First-principles data

According to HSE06+D3, hydrogen [P6_3/mmc, no. 194] (remark: doubtful: two programs disagree under rVV10) has a lattice constant a of 3.142 Å and a lattice constant c of 5.002 Å.

According to r²SCANh, TiSiC2 [R3m] (at 1.5 GPa) has a calculated smallest direct gap of 2.227 eV.